Calculated properties

compound; symmetry; method; remark; result
cubic BP(110) contacted by W(110) (Im3̄m); -; r²SCAN+rVV10 with HSE06 band edges; this method failed a lab check: a barrier's change between two metals on one substrate; "electron barrier 0.853 eV; hole barrier 1.10 eV"
Sc in the Cu matrix (T = 550 K); -; r2SCAN; -; "free energy of segregation to grain boundaries -0.839 eV; segregation energy at the deepest site -0.983 eV; volume added per dissolved atom 9.34 Å³"
orthorhombic Sr₂Sn(001) on orthorhombic SrCaSn(001); -; r²SCAN+rVV10; -; "work of separation 1.49 J/m²; shortest distance across 3.22 Å; interface dipole -0.0514 eV"
1L-GaTe/W(111); -; r²SCAN+rVV10; the sheet didn't stay whole; "unrelaxed work of separation 2.94 J/m²; spacing 1.84 Å; work function of the contact 4.23 eV; change of vacuum level on adding the sheet 0.376 eV"
rhombohedral AlF₃(011̄2) grown on orthorhombic Si₂N₂O(110); -; r²SCAN+rVV10 with HSE06 band edges; -; "valence offset (film less substrate) -3.91 eV; conduction offset (film less substrate) 0.187 eV"
cubic NaCl(110) on cubic GaN(110); -; r²SCAN+rVV10; -; "work of separation 0.731 J/m²; shortest distance across 2.32 Å; interface dipole -1.55 eV"
Co(0001)/TiC(110); -; r²SCAN+rVV10; -; spacing 1.51 Å
In₀.₃₁₂₅Ga₀.₆₈₇₅As₀.₀₆₂₅Sb₀.₉₃₇₅/Al₀.₇₅Ga₀.₂₅As₀.₀₆₂₅Sb₀.₉₃₇₅ heterostructure, coherently strained to (001)-oriented GaSb; -; HSE06 + spin-orbit coupling; -; "electron barrier from the first layer into the second 0.649 eV; hole barrier from the first layer into the second 0.451 eV; calculated first layer's gap 0.311 eV; calculated second layer's gap 1.41 eV"
LaYScAlO₆; #77; r2SCAN; -; volume 11.7 Å³/atom
cubic LaS(100) on tetragonal NbIr(101); -; r²SCAN+rVV10; -; "work of separation 1.91 J/m²; shortest distance across 2.76 Å; contact potential -2.33 eV"
hexagonal Co(0001) on hexagonal GaN(0001)A; -; r²SCAN+rVV10; -; "shortest distance across 1.79 Å; interface dipole -0.553 eV"
cubic BaF₂(111) grown on monoclinic LaVO₄(001); -; r²SCAN+rVV10 with HSE06 band edges; -; "valence offset (film less substrate) -0.948 eV; conduction offset (film less substrate) 2.77 eV"
cubic LaSb(100) on cubic CdF₂(111); -; r²SCAN+rVV10; this method failed a lab check: work of separation; work of separation 0.971 J/m²
cubic Rh(111) on monoclinic GaTe(201̄); -; r²SCAN+rVV10; this method failed a lab check: work of separation; work of separation 1.21 J/m²
cubic Cu(110) on orthorhombic Ni₂Ge(100); -; r²SCAN+rVV10; -; "work of separation 3.00 J/m²; shortest distance across 2.35 Å; contact potential -0.285 eV"
orthorhombic SnS(100) on orthorhombic CsPbBr₃(010); -; r²SCAN+rVV10; -; "work of separation 0.362 J/m²; shortest distance across 3.46 Å; interface dipole -0.942 eV"